RS-DDH predicts that the neutral Vac_Te defect (site 2 of 3) in HgZn₄Te₅ in I-4m2 (30-atom supercell) has a calculated largest gap near E_F of 1.634 eV and a calculated energy separation between the highest filled and lowest empty states of 1.634 eV.
LDA gives the Hg_Bi defect (site 1 of 2) in GeBi₄Te₇ in P-3m1 (site fraction 1/12) (remark: doubtful: it includes the strain energy of another functional's geometry) a substitution energy E_sub of 0.95 eV.
LDA gives a neutral Ir vacancy in V6IrAl in Pm-3 (32-atom cell, from the pure elements) (remark: doubtful: it includes the strain energy of another functional's geometry) a defect formation enthalpy ΔH_f of 5.62 eV.
HSE06 gives Zn₄Cd₃InGa₄ in I4mm (remark: doubtful: it includes the strain energy of another functional's geometry) a heat of formation of 0.07 eV per atom.
PBEsol predicts that the Mn_Co defect in SrIrCoSi₂ in I-4m2 (site fraction 1/5) has a substitution energy E_sub of 0.53 eV.
HSE06 predicts that a neutral Se-on-Te antisite in CuMnSeTe in Cm (32-atom cell) has a density of states within about 0.4 eV of the Fermi energy of 0.361 states/eV per atom, an electron spin polarization in an energy window around E_F of -3.10 %, a total magnetization of the cell of 0.481 μ_B and a maximum atom-resolved spin moment of 4.377 μ_B.
r2SCAN gives the Sn_Al defect (site 2 of 4) in Mo₃Al₈ in C2/m (site fraction 1/24) a density of states within about 0.4 eV of the Fermi energy of 0.190 states/eV per atom.
HSE06 gives V6W5Mo in Immm a density of states within about 0.4 eV of the Fermi energy of 0.739 states/eV per atom.
HSE06 predicts that the neutral Srᵢ defect in SrHf₃N₄ in P6₃/mmc (48-atom supercell) has a density of states within about 0.4 eV of the Fermi energy of 0.181 states/eV per atom.
HSE06 gives the (010) surface of BaCaHgBi2 in Cmc21 (9.3 Å film) a conduction band minimum below the vacuum level of 1.87 eV.
LDA+U predicts that the (100) surface of Gd2Au2Sn in P4/mbm (3.9 Å film) has a work function φ of 3.98 eV.
MACE-MPA-0 (machine-learned potential) predicts that Mg₂RhSi in P6₃/mmc has an elastic tensor component C44 of 65.98 GPa, an isotropic Poisson ratio (VRH) of 0.245, a polycrystalline longitudinal sound velocity of 6.363 km s⁻¹, a S-wave velocity of the polycrystalline material of 3.699 km s⁻¹ and an elastic-constant Debye temperature T_D of 476.2 K.